Compound & Symmetry & System & Functional & Remark & Spin polarisation near the Fermi level [%] \\
\hline
V$_{3}$Co$_{13}$ & Amm2 & neutral interstitial hydrogen, 32-atom host supercell & DFT-PBEsol & doubtful: the average over energy may be far from the value at the Fermi level itself, and can even change the other way & -22.76 \\